At the DD-PBE0 on HSE06 geometries level, a mercury-on-silicon substitution in beta-silicon nitride (charge +1, spin 3/2, about C1 symmetry) (remark: the ground state is unsure) shows a summed spin population Σρ(Hg) of 0.13 electrons, a summed spin population Σρ(N) of 2.86 electrons and a summed spin population Σρ(Si) of 0.00 electrons.